Computed values

| compound | space group | theory | remark | highest zone-center phonon frequency [cm⁻¹] |
|---|---|---|---|---|
| BaSrZrS4 | P21/m | MACE-MPA-0 (machine-learned potential) | without LO-TO splitting | 395 |
| nickel oxide (NiO2) | #166 | MACE-MPA-0+D3(BJ) (machine-learned potential) | without LO-TO splitting | 607 |
| AlGa2B2N5 | #160 | DFT (r2SCAN) | without LO-TO splitting | 1189 |
| rubidium potassium lithium selenide (RbKLi2Se2) | #99 | DFT (r2SCAN) | without LO-TO splitting | 365 |